DFT results

With r2SCAN ΔSCF on r2SCAN+rVV10 geometries, we obtain for a surface Si atom (bonded to F and 3 O, and to N of the adsorbate; 1.2 Å below the adsorbate-free surface's top heavy atom) beside intact adsorbed Sn(NMe2)4 on SiO2(101) (α-cristobalite, 4.9 F nm⁻²) (surface coverage 0.61 nm⁻²) (remark: its lab check passed, but had no case like this) an EB(Si 2p3/2) (adsorbate-free surface E_vac = 0, calibrated to one experimental line) of 109.40 eV, a ΔEB(Si 2p3/2) relative to the substrate line of -0.38 eV, an initial-state contribution to the Si 2p3/2 core-level shift relative to the substrate peak of 0.02 eV and a screening component of the substrate-referenced silicon 2p3/2 binding-energy shift of -0.40 eV.
With PBEsol ΔSCF on r2SCAN+rVV10 geometries, we obtain for a surface Si atom (bonded to 3 N, and to C of the adsorbate; 0.5 Å above the adsorbate-free surface's top heavy atom) beside reacted ZnEt2 (split into C2H5Zn (on N) and C2H5 (on Si)) on β-Si3N4 (10-10) surface without adsorbates (surface coverage 0.76 nm⁻²) (remark: its lab check passed, but had no case like this; other products may be lower) an EB(Si 2p3/2) (adsorbate-free surface E_vac = 0, calibrated to one experimental line) of 107.08 eV and a ΔEB(Si 2p3/2) relative to the substrate line of -0.19 eV.
With PBEsol ΔSCF on r2SCAN+rVV10 geometries, we obtain for a surface Si atom (bonded to H, Si and Ge, and to S of the adsorbate; 0.1 Å above the adsorbate-free surface's top heavy atom) beside adsorbed atomic S on Si0.5Ge0.5(100)-(2×1), with one H on each dimer atom (coverage 0.82 per nm²) (remark: its lab check passed, but had no case like this; one random arrangement of the alloy; a bond of the surface opens) an EB(Si 2p3/2) (adsorbate-free surface E_vac = 0, calibrated to one experimental line) of 104.69 eV and a ΔEB(Si 2p3/2) relative to the substrate line of 0.61 eV.